{"formula": "Ti in place of one Al atom 5.8 Å below the Al-terminated RuAl(100) surface", "xc": "BEEF-vdW on rescaled rev-vdW-DF2 geometries", "remark": "the same calculation in rev-vdW-DF2 missed its lab check on pure metals", "substitution energy (Ti taken from solid Ti, Al returned to solid Al) [eV]": -0.57}
{"formula": "the gas-phase reaction IrHF5 → IrF4 + HF", "xc": "r2SCAN-D4//PBE0-D3(BJ)", "remark": "not checked against measurements", "reaction enthalpy at 298 K [kJ/mol]": -123.2}
{"formula": "a-SiO2 surface at a free OH coverage of 1.4 per nm²", "case": "one impact of a neutral 5 eV H atom, incident along the normal, on a line that passes 0.34 Å from O 0.6 Å below the top and 1.46 Å from Si 1.2 Å below the top, slab at 0 K, depths below the host's highest atom, negative above it", "xc": "r2SCAN molecular dynamics", "remark": "one trajectory, not a mean; a learned potential made the glass", "gain in potential energy (at 12.4 fs) [eV]": 0.38, "gain in potential energy (at 14.7 fs) [eV]": 0.28, "gain in potential energy (at 17 fs) [eV]": 0.41, "gain in potential energy (at 19.3 fs) [eV]": 0.50, "gain in potential energy (at 60.6 fs) [eV]": 0.60}
{"formula": "tetragonal P42/nmc HfO2 with Al and Ta substituting 3.12% and 3.12% of the cations, respectively", "case": "stress-free, one quasi-random Hf30AlTaO64 cell", "xc": "LDA", "remark": "not checked against measurements; the tetragonal cell is distorted, and is tetragonal only on average", "computed band gap (counting any defect levels) [eV]": 3.9}
{"formula": "the reaction CH3OH* → CH3O* + H* on Al-terminated γ-TiAl(110)", "xc": "rev-vdW-DF2", "remark": "this method missed its lab check", "activation barrier from the adsorbed reactant [eV]": 0.34, "energy of the transition state relative to the gas-phase reactant [eV]": -0.37}
{"formula": "Ga2 O3", "sg": "C2/m, No. 12", "case": "β-gallia-type structure, axes b < c < a, β = 104°, in hydrostatic tension", "xc": "PBEsol", "hydrostatic tensile stress (at 0.8% mean linear strain) [GPa]": 3.82, "hydrostatic tensile stress (at 2% mean linear strain) [GPa]": 8.90, "hydrostatic tensile stress (at 3% mean linear strain) [GPa]": 12.4}
{"formula": "wurtzite ZnO", "sg": "P6_3mc, No. 186", "case": "nearest-neighbor N_O–Cu_Zn pair, charge +2, spin 1, about Cs symmetry, nucleus: Zn with 4 O at 1.92 to 2.11 Å, 2.72 Å from the atom with the most spin, mean of 2 alike", "xc": "DD-PBE0 on HSE06 geometries", "remark": "the isotropic part lacks core polarization", "isotropic ⁶⁷Zn hyperfine coupling a [MHz]": 2.48, "axial ⁶⁷Zn hyperfine coupling b (A∥ = a + 2b) [MHz]": 0.65}
{"formula": "Sm-doped monoclinic ZrO2 (P21/c) with Sm on 18.8% of cation sites and charge-compensating vacancies on 4.69% of O sites", "case": "stress-free, one quasi-random Zr26Sm6O61 cell", "xc": "r2SCAN+rVV10", "effective coordination number of Sm": 6.6, "mean bond length of Sm [Å]": 2.338, "effective coordination number of Zr": 6.4, "mean bond length of Zr [Å]": 2.134, "effective coordination number of O": 3.3, "mean bond length of O [Å]": 2.157}
{"formula": "Lu1 Ni1 Si2", "sg": "Cmcm, No. 63", "case": "r2SCAN structure, axes a < c < b", "xc": "r2SCAN+SOC", "mean Fermi velocity [×10⁵ m/s]": 7.01}
{"formula": "bromine adatom layer on the silicon-terminated (112) surface of the tetragonal polymorph of WSi2", "case": "1.24 nm² cell", "xc": "optB88-vdW//rev-vdW-DF2", "remark": "not checked against measurements; the surface itself rearranges", "mean formation energy per adsorbate (5.6 per nm², against Br2(g)) [eV]": -1.85, "mean formation energy per adsorbate (6.4 per nm², against Br2(g)) [eV]": -1.76, "mean formation energy per adsorbate (8.0 per nm², against Br2(g)) [eV]": -1.61, "mean formation energy per adsorbate (9.6 per nm², against Br2(g)) [eV]": -1.43}
{"formula": "ZnInGaO4", "sg": "R3m", "case": "Rh on Ga's site", "xc": "r2SCAN", "distance from the Rh atom to its nearest neighbour, O (charge -1) [Å]": 2.04, "displacement of the Rh atom from the lattice site (charge -1) [Å]": 0.25}
{"formula": "C1 N4 Si2", "sg": "Aea2, No. 41", "case": "O_i center", "xc": "r2SCAN with HSE06 band edges", "remark": "a lower state may be missing; a further charge may be stable", "highest stable charge [e]": 0.00, "lowest stable charge [e]": -2}